Computed values

We ran DFT (LDA) on GaBP2 in P-3m1 (on the lattice of AlBP2) and found that its N(E) within ~0.2 eV of E$_{F}$ is 0.298 states/eV per atom.

We ran DFT (PBEsol) on Ni2GeSi in Pmn21 (+1.2% uniaxial strain along [001]) and found that its N(E) within ~0.2 eV of E$_{F}$ is 0.293 states/eV per atom.

We ran LDA (VWN) on anti-CdI2-type silver oxide ((0001) in-plane biaxial strain of +4.5%, no out-of-plane cell relaxation) and found that its N(E) within ~0.2 eV of E$_{F}$ is 0.646 states/eV per atom and its average electron speed at the Fermi level is 3.531 10⁵ m/s.

When Sc$_{2}$ZrAs$_{2}$Se$_{2}$ in Pmmm, no. 47 (-2% isotropic strain within the (001) plane) is calculated with DFT (LDA), the N(E) within ~0.2 eV of E$_{F}$ is 0.367 states/eV per atom, the E(ε) − E(0) is 14.76 meV atom⁻¹ and the average in-plane stress (tensile positive) is -5.739 GPa.

When InBNSb in P3m1 (on the lattice of InBNAs) is calculated with AM05, the N(E) within ~0.2 eV of E$_{F}$ is 0.095 states/eV per atom.

When Ga4N2PAs in P3m1 (+2.25% uniaxial strain along [0001], other dimensions held) is calculated with DFT (r2SCAN), the N(E) within ~0.2 eV of E$_{F}$ is 0.074 states/eV per atom.

We ran PW91 on NiAs-type NiTe in P63/mmc (-1% biaxial strain in the (0001) plane) and found that its N(E) within ~0.2 eV of E$_{F}$ is 0.623 states/eV per atom, its average electron speed at the Fermi level is 4.797 10⁵ m/s, its E(ε) − E(0) is 2.150 meV atom⁻¹ and its average in-plane stress (tensile positive) is -1.804 GPa.

We ran DFT (r2SCAN) on full-Heusler Co$_{2}$MnSi (shear strain of +6.75% between the [110] and [001] directions) and found that its N(E) within ~0.2 eV of E$_{F}$ is 0.274 states/eV per atom, its average electron speed at the Fermi level is 5.768 10⁵ m/s, its spin polarisation of the electronic states near the Fermi level is 98.94 % and its largest atomic spin magnetic moment is 3.045 Bohr magnetons. Experimentally, unstrained Co2MnSi (L21, Fm-3m) has an ordered moment of 3.6 μB (for Mn).